| formula | symmetry | functional | largest electrons' part of the Pockels coefficient [pm/V] |
|---|---|---|---|
| In1 La1 O1 Se2 | Aem2, No. 39 | r2SCAN meta-GGA | 0.74 |